First-principles data

When a (110)-oriented surface of GaZnFe$_4$ in C2/m (3.5 Å film) is calculated with LDA, the mean density of states in a window of roughly ±0.2 eV centred on E$_F$ is 1.103 states/eV per atom, the spin polarization P close to the Fermi level is -54.44 % and the largest single-site spin moment (m$_{max}$) is 2.489 Bohr magnetons.
We ran vdW-DF2 on a (10-10)-oriented surface of Sn$_2$RuLa$_6$ in P-62m (21.8 Å film) and found that its calculated band-gap energy is 0.00 eV.
When the point defect V$_{Mo}$[0] (next to 2 S, 2 Se and 2 Te) in Mo$_3$S$_3$Se$_2$Te in P1 (36-atom cell) is calculated with rVV10 (remark: doubtful: it relaxed to a cell whose proportions differ from the given one's by over 8%), the total magnetic moment per cell is 1.758 Bohr magnetons and the largest single-site spin moment (m$_{max}$) is 0.246 Bohr magnetons.
We ran HSEsol on Ag$_4$LaBa$_3$ in P4/mmm and found that its mean density of states in a window of roughly ±0.4 eV centred on E$_F$ is 0.743 states/eV per atom.
We ran HISS on InBP$_2$ in R3m and found that its calculated E$_g$^dir is 0.830 eV.
When the (110) surface of Sn3Te in P4/mmm (6.1 Å film) is calculated with LDA (remark: doubtful: it includes the strain energy of another functional's geometry), the surface energy γ is 0.39 J/m².
When the (11-20) surface of trigonal BaSi2 in P-3m1 (10.1 Å film) is calculated with GGA-PBEsol, the work function Φ is 3.15 eV.
We ran HSE on Mg4CuGa in C2/c (remark: doubtful: it includes the strain energy of another functional's geometry) and found that its formation energy is -0.09 eV atom⁻¹.
We ran MS-B86bl on a (111) film of Sr2Rh (about 8 Å thick, with Ca for the outermost Sr) and found that its mean density of states in a window of roughly ±0.2 eV centred on E$_F$ is 1.014 states/eV per atom.
We ran GGA-PBEsol on Ag$_2$Mo$_5$ in I4/mmm and found that its mean density of states in a window of roughly ±0.4 eV centred on E$_F$ is 0.800 states/eV per atom, its polycrystalline shear modulus in the Voigt-Reuss-Hill approximation is 58.31 GPa, its E$_{VRH}$ is 158.6 GPa, its elastic stiffness constant C$_{11}$ is 319.4 GPa, its elastic stiffness constant C$_{12}$ is 150.7 GPa and its elastic stiffness constant C$_{13}$ is 183.0 GPa.
We ran HSE on a neutral B interstitial in Co9B2Ge4 in I-42m (30-atom cell) and found that its mean density of states in a window of roughly ±0.4 eV centred on E$_F$ is 0.170 states/eV per atom, its spin polarization P close to the Fermi level is 18.54 %, its total magnetic moment per cell is 16.58 Bohr magnetons and its largest single-site spin moment (m$_{max}$) is 1.389 Bohr magnetons.
When Zn substituting for Ru in RuB in P-6m2 (5.56% Zn) is calculated with BEEF-vdW, the mean density of states in a window of roughly ±0.4 eV centred on E$_F$ is 0.344 states/eV per atom.
We ran LDA on the point defect Li$_{Zn}$ in Al$_2$ZnNi$_2$ in P4/mbm (25% Li) and found that its mean density of states in a window of roughly ±0.4 eV centred on E$_F$ is 0.307 states/eV per atom.
We ran LDA on Au$_4$Sr$_2$Ge$_3$Sb in C222 and found that its mean density of states in a window of roughly ±0.4 eV centred on E$_F$ is 0.384 states/eV per atom.
We ran LDA on the point defect V$_{Mg}$[0] (site 2 of 5) in Mg$_{15}$Si in P-6m2 (48-atom cell, Si-rich) (remark: doubtful: it includes the strain energy of another functional's geometry) and found that its E$_{form}$ is 0.94 eV.
We ran LDA on the point defect V$_{Cu}$[0] (13-fold site) in Cu$_3$Au$_4$ in I4/mmm (35-atom cell) and found that its mean density of states in a window of roughly ±0.4 eV centred on E$_F$ is 0.264 states/eV per atom.
When Mg4Au3Ge in P4/mmm is calculated with GGA-PBEsol (remark: doubtful), the mean density of states in a window of roughly ±0.4 eV centred on E$_F$ is 0.276 states/eV per atom.
We ran GGA-PBEsol on the (110) surface of Fe4Co3Pd in I41/amd (4.1 Å film) and found that its work function Φ is 4.88 eV.
When an ultrathin sheet of Ti$_2$ZrTe$_6$ in P-31m (1 layer) is calculated with LDA (remark: doubtful: it includes the strain energy of another functional's geometry), the formation energy is -0.66 eV atom⁻¹.
When the point defect V$_{S}$[0] (site 3 of 6) in Zn$_2$Cd$_5$S$_6$Se in R3m (42-atom cell) is calculated with HSE, the calculated max. energy gap near E$_F$ is 2.111 eV and the calculated ε(lowest unoccupied) − ε(highest occupied) is 2.111 eV.
When a (11-20)-oriented surface of ZrBaP$_2$ in R-3m (5.9 Å film) is calculated with GGA-PBEsol, the work function Φ is 3.44 eV.
We ran r²SCAN+D3(BJ) on Ga$_2$InAl$_5$Te$_2$Se$_6$ in Pm (remark: doubtful: it includes the strain energy of another functional's geometry) and found that its E$_{mix}$ (ref. In$_3$GaTeSe$_3$ and Al$_3$GaTeSe$_3$, both R3m) is -2.682 meV/atom.
We ran r²SCAN on the point defect Mn$_{V}$ (14-fold site) in WV$_8$ in I4/mmm (1 in 24) and found that its mean density of states in a window of roughly ±0.4 eV centred on E$_F$ is 1.322 states/eV per atom.
When a (10-10)-oriented surface of ZnCaGe in P-62m (6.0 Å film) is calculated with LDA (remark: doubtful: it includes the strain energy of another functional's geometry), the surface energy γ is 1.28 J/m².